Computed values

Compound; Symmetry; Theory; Result
MnNb2O6; C2/m, no. 12; r²SCAN+U; ΔHf -2.82 eV/atom
Sc11Pd4Al9; Cmmm, no. 65; r2SCAN meta-GGA; D(EF) 0.47 per eV per atom
PbCdF6; R-3; r²SCAN shifted to the HSE06 gap; "absorption threshold for vertical transitions at α = 1 μm⁻¹ 4.83 eV; calculated energy difference ΔE (absorption onset minus band gap) 0.53 eV; absorption threshold for vertical transitions at α = 10 μm⁻¹ 5.37 eV; absorption coefficient at 589 nm from direct transitions 0.00 per μm; ideal solar conversion efficiency of a 0.5 micron thick PV cell without phonon-assisted absorption 0.0 %"
Sr2Ru2CP2; C2/m, no. 12; r2SCAN meta-GGA; "electric field gradient Vzz at Sr 3.13 ×10²¹ V/m²; EFG asymmetry parameter η at the Sr site 0.28; magnitude of CQ(Sr) 23.1 MHz; highest NQR transition frequency for Sr 3.82 MHz; electric field gradient Vzz at Ru 1.87 ×10²¹ V/m²; EFG asymmetry parameter η at the Ru site 0.86"
Tm3Pd4Ge4; Immm, no. 71; r2SCAN meta-GGA; "Im ε_inter at ħω = 0.5 eV 29; Im ε_inter at ħω = 0.75 eV 25; Im ε_inter at ħω = 1 eV 16; Im ε_inter at ħω = 1.25 eV 19; Im ε_inter at ħω = 1.5 eV 19; Im ε_inter at ħω = 2 eV 16"
YMgAu2; P4/mmm, no. 123; r2SCAN meta-GGA; "unscreened Drude ħω_p 6.52 eV; ħω of the lowest plasmon 11.74 eV; −ε1/ε2 at 633 nm 1.5; solar absorptance of an opaque sample 27 %; visible light transmission (VLT) through a 10 nm film 44 %; hyperbolic bandwidth 0.00 eV"
Y3Au; Cmcm, no. 63; r2SCAN meta-GGA; "resistivity × MFP, worst axis 54.5 ×10⁻¹⁶ Ω m²; transport spin polarization Pt -11 %"
MgZn2Ga2; I4/mmm, no. 139; r2SCAN meta-GGA; "hyperbolic bandwidth 0.43 eV; absorptive part ε2 of the interband dielectric function averaged from 800 to 2500 nm 22"